Calculations on indium oxide (No. 206) (bixbyite, tensile strain along [111] with the remaining stresses zero) with PBEsol (remark: the same calculation in r2SCAN missed its lab check; earlier instabilities weren't tested) yield an ideal tensile strength (first maximum of the true stress) of 13.9 GPa.
Calculations on an ordered alloy with Al on 1 of 16 W sites in W (Im-3m) (neutral W15Al cell of symmetry Pm-3m, in tension along [100], other stresses relaxed) with r2SCAN (remark: not checked against measurements; earlier instabilities weren't tested) yield an ideal tensile strength (first maximum of the true stress) of 27.6 GPa, an engineering strain corresponding to the ideal tensile strength of 15 % and a relative change in ideal tensile strength (ITS) compared with the undoped material of -14.6 %.
Calculations on V2AlC (P63/mmc) (MAX-phase structure, in tension along [10-10], other stresses relaxed) with r2SCAN (remark: this method missed its lab check) yield an ideal tensile strength (first maximum of the true stress) of 31.6 GPa and an ideal strength to Young's modulus ratio of 0.102.
With r2SCAN, we obtain for iron (No. 229) (under [110] uniaxial tensile stress) (remark: the same calculation in PBEsol missed its lab check; functionals differ widely for this metal; in PBEsol an instability sets in before the peak) an ideal tensile strength (first maximum of the true stress) of 36.4 GPa.
With r2SCAN, we obtain for niobium nitride (No. 225) (under [210] uniaxial tensile stress) (remark: this method missed its lab check; in r2SCAN the structure is unstable, or nearly so, even before it's strained; earlier instabilities weren't tested) an ideal tensile strength (first maximum of the true stress) of 14.4 GPa and an ideal strength to Young's modulus ratio of 0.049.
Calculations on an ordered substitutional alloy with Pb occupying 1/16 of the Ru sites in ruthenium (No. 194) (charge-neutral Ru15Pb cell with P-6m2 symmetry, under [0001] uniaxial tensile stress, remaining stresses zero) with PBEsol (remark: not checked against measurements; earlier instabilities weren't tested; the pure host has one before its peak) yield an ideal tensile strength (first maximum of the true stress) of 31.4 GPa, an engineering strain corresponding to the ideal tensile strength of 12.5 % and a relative change in ideal tensile strength (ITS) compared with the undoped material of -34.1 %.
Calculations on the Σ19 (331)[1-10] symmetric tilt grain boundary in fcc Ir (tension normal to the boundary at 0 K, lateral lattice fixed, 28-site bicrystal, minimum width 2.7 Å, boundary spacing 13 Å, 450 eV cutoff) with r2SCAN (remark: not checked against measurements; usually a few % past an instability) yield a theoretical tensile strength from the maximum of the normal stress–strain curve of 33.7 GPa.
With RPBE, we obtain for the Σ5 (210)[001] symmetric tilt grain boundary in L12 Al3Sc (tension normal to the boundary at 0 K, lateral lattice fixed, 56-site bicrystal, minimum width 4.1 Å, boundary spacing 13 Å, 450 eV cutoff) (remark: not checked against measurements; usually a few % past an instability) a theoretical tensile strength from the maximum of the normal stress–strain curve of 11.4 GPa.